Simulation summary

Calculations on a V_Pd^0 center in Ga4PdRh2Y [R-3m, rhombohedral] (32-atom supercell, elemental reference states) with PBEsol yield a formation energy of 1.12 eV.